[r²SCAN] Ti2GaAl3 in R-3m, keeping the Hf2GaAl3 lattice: shear modulus (Hill average) = 80.78 GPa, Young's modulus (Hill average) = 184.9 GPa, elastic constant C11 = 195.5 GPa, elastic constant C12 = 30.74 GPa, elastic constant C13 = 33.98 GPa, elastic constant C33 = 190.8 GPa
[GGA-PBEsol] Ba2Al2O5 in P4/mmm: shear modulus (Hill average) = 77.36 GPa, Young's modulus (Hill average) = 195.6 GPa, elastic constant C11 = 207.3 GPa, elastic constant C12 = 150.4 GPa, elastic constant C13 = 70.14 GPa
[SevenNet-l3i5 (machine-learned potential)] PtCu5Al4 in P3m1: shear modulus (Hill average) = 39.19 GPa, Young's modulus (Hill average) = 106.5 GPa, elastic constant C11 = 196.7 GPa, elastic constant C12 = 121.6 GPa, elastic constant C13 = 88.64 GPa, elastic constant C33 = 161.8 GPa
[MACE-MPA-0 (machine-learned potential)] barium hafnium sulfide (BaHfS3) in R-3: shear modulus (Hill average) = 19.04 GPa, Young's modulus (Hill average) = 50.53 GPa, elastic constant C11 = 92.64 GPa, elastic constant C12 = 51.88 GPa, elastic constant C13 = 25.37 GPa, elastic constant C33 = 64.62 GPa
[SevenNet-0 (machine-learned potential)] MoCo7 in Pmmm: shear modulus (Hill average) = 66.78 GPa, Young's modulus (Hill average) = 182.1 GPa, Poisson's ratio (Hill average) = 0.364, longitudinal speed of sound in a polycrystal = 5.800 km/s, transverse speed of sound in a polycrystal = 2.684 km/s, elastic Debye temperature = 400.1 K
[PET-OMat-S (machine-learned potential)] Cs2Au2HfSe4 in C222: shear modulus (Hill average) = 13.35 GPa, Young's modulus (Hill average) = 33.28 GPa, Poisson's ratio (Hill average) = 0.246, longitudinal speed of sound in a polycrystal = 2.450 km/s, transverse speed of sound in a polycrystal = 1.422 km/s, elastic Debye temperature = 147.6 K
[MACE-MPA-0 (machine-learned potential)] ScCuSO in R3m: shear modulus (Hill average) = 30.97 GPa, Young's modulus (Hill average) = 83.31 GPa, elastic constant C11 = 124.8 GPa, elastic constant C12 = 39.66 GPa, elastic constant C13 = 63.71 GPa, elastic constant C33 = 300.2 GPa
[SevenNet-l3i5 (machine-learned potential)] Mn3Sn2Se2 in R-3m: shear modulus (Hill average) = 30.04 GPa, Young's modulus (Hill average) = 82.34 GPa, elastic constant C11 = 173.5 GPa, elastic constant C12 = 69.66 GPa, elastic constant C13 = 73.03 GPa, elastic constant C33 = 175.7 GPa